First-principles data

Compound & System & Functional & Remark & a_iso(⁹¹Zr) [MHz] \\
\hline
monoclinic O2Zr & Pd atom occupying a Zr lattice site (PdZr), charge +1, spin 1/2, about C1 symmetry, nucleus: Zr with 7 O at 2.05 to 2.36 Å, 2.36 Å from the atom with the most spin & DD-PBE0 on HSE06 geometries & hardly checked against measurements for such a metal; a lower, rearranged state exists; the isotropic part is numerically unsure by about 3 MHz; the isotropic part lacks core polarization & 6.57 \\